Crystal; Space group; System; Theory; Result
BaAlNbO5; C2/c; electrons; r²SCAN with spin–orbit coupling; "S at carrier concentration 1e+18 cm⁻³ and T = 300 K -718 μV K⁻¹; S at carrier concentration 1e+19 cm⁻³ and T = 300 K -519 μV K⁻¹; S at carrier concentration 1e+20 cm⁻³ and T = 300 K -322 μV K⁻¹; S at carrier concentration 1e+21 cm⁻³ and T = 300 K -128 μV K⁻¹"
Sr5Ga6O14; #14; -; r2SCAN; static k value 10.8
La3CdAlS7; #173; at 600 K; r2SCAN; "median mean free path Λ of thermal energy carriers 23 nm; median vg (heat carriers) 2.4 km/s; median phonon lifetime (heat-carrying modes) 6.8 ps"
AlSiTe3; #162; -; HSE06 with spin–orbit coupling; undoped conductivity σ divided by scattering time τ at 900 K 0.0012 ×10¹⁸ per Ω m s